DFT results

Task: estimate the DFT-r2SCAN result for Sn substituting for Al in V6MoAl (Pm-3) (1 in 4).
Answer: N(E) within ~0.4 eV of EF 0.982 states/eV per atom

Task: estimate the MS-B86bl result for a Pb atom occupying a Ge lattice site in Li2BaCd2Ge2 (R-3m) (1 in 8).
Answer: N(E) within ~0.4 eV of EF 0.253 states/eV per atom

Q: What does DFT-PBEsol give for a neutral vanadium monovacancy (site 5 of 5) in V12CuGe3 (Pmmm) (32-atom cell)?
A: The N(E) within ~0.4 eV of EF is 1.212 states/eV per atom.

Q: What does DFT-PBEsol give for Ag2Cr3TaS8 (R-3m)?
A: The N(E) within ~0.4 eV of EF is 0.280 states/eV per atom, the spin polarization near the Fermi level is 45.21 % and the maximum site-projected spin moment is 2.726 μ_B.

Task: estimate the DFT-PBEsol result for a neutral Ni monovacancy (next to 6 Au and 6 Ni) in Ni7Au2 (P-31m) (27-atom cell).
Answer: N(E) within ~0.4 eV of EF 1.455 states/eV per atom, spin polarization near the Fermi level -63.71 %, net spin magnetisation per cell 11.89 μ_B and maximum site-projected spin moment 0.687 μ_B

Task: estimate the r²SCAN+SOC result for Nb12MoAl3 (Pmmm).
Answer: N(E) within ~0.4 eV of EF 0.947 states/eV per atom

Task: estimate the DFT-HSE06 result for a neutral Pd monovacancy (site 1 of 2) in Pd2Ni12Ge7 (P-6) (42-atom cell).
Answer: N(E) within ~0.4 eV of EF 0.267 states/eV per atom

Q: What does MS-PBEl give for a neutral O interstitial in ZrPd14Sn (P4/mmm) (32-atom cell)?
A: The N(E) within ~0.4 eV of EF is 0.935 states/eV per atom.

Task: estimate the DFT-r2SCAN result for a neutral Se monovacancy in Zr6CoSe2 (P31m) (27-atom cell).
Answer: N(E) within ~0.4 eV of EF 0.837 states/eV per atom

Q: What does revTPSS give for a Co atom occupying a vanadium lattice site in AlB2-type VB2 (25% Co)?
A: The N(E) within ~0.4 eV of EF is 0.459 states/eV per atom.

Task: estimate the DFT-r2SCAN result for a neutral Ba monovacancy in Ba3MgLa3Se8 (R-3m) (30-atom cell).
Answer: N(E) within ~0.4 eV of EF 0.001 states/eV per atom

Task: estimate the rVV10 result for Ta8PdPt (P-1).
Answer: N(E) within ~0.4 eV of EF 0.824 states/eV per atom

Q: What does DFT-r2SCAN give for Ta substituting for Ti in beta-Ti3Au (Pm-3n) (1 in 24)?
A: The N(E) within ~0.4 eV of EF is 0.949 states/eV per atom.

Task: estimate the SOGGA result for Al substituting for In (site 2 of 2) in ZrPt12In3 (P4/mmm) (1 in 6).
Answer: N(E) within ~0.4 eV of EF 0.557 states/eV per atom

Q: What does DFT-HSE06 give for YbNi4Cd (F-43m)?
A: The N(E) within ~0.4 eV of EF is 0.527 states/eV per atom and the maximum site-projected spin moment is 0.537 μ_B.

Task: estimate the DFT-HSE06 result for a neutral Ni monovacancy in Ni2AuIn (P4/mmm) (32-atom cell) (remark: doubtful: the average over energy may be far from the value at the Fermi level itself, and can even change the other way).
Answer: N(E) within ~0.4 eV of EF 0.275 states/eV per atom